* BaBiAs₂ (C2/m, #12): r²SCAN+rVV10 bare plasma frequency ωpl 1.49 eV, root mean square (RMS) electron velocity on the Fermi surface 4.71 ×10⁵ m/s, ρλ 110 ×10⁻¹⁶ Ω m², min. plasma freq. 0.83 eV, max. plasma freq. 2.07 eV, resistivity × MFP along the best axis 59.7 ×10⁻¹⁶ Ω m²
* BaNi2Ge2 (I4/mmm): r2SCAN meta-GGA bare plasma frequency ωpl 4.56 eV, root mean square (RMS) electron velocity on the Fermi surface 5.62 ×10⁵ m/s, ρλ 13.8 ×10⁻¹⁶ Ω m², min. plasma freq. 3.24 eV, max. plasma freq. 5.10 eV, resistivity × MFP along the best axis 10.9 ×10⁻¹⁶ Ω m²
* Sr₂GaSnP (P2₁/m, #11): r²SCAN+rVV10 bare plasma frequency ωpl 0.42 eV, root mean square (RMS) electron velocity on the Fermi surface 2.64 ×10⁵ m/s, ρλ 872 ×10⁻¹⁶ Ω m², min. plasma freq. 0.22 eV, max. plasma freq. 0.62 eV, resistivity × MFP along the best axis 463 ×10⁻¹⁶ Ω m²
* Y2RhPt (Fm-3m): r2SCAN meta-GGA bare plasma frequency ωpl 6.35 eV, root mean square (RMS) electron velocity on the Fermi surface 8.52 ×10⁵ m/s, ρλ 10.5 ×10⁻¹⁶ Ω m²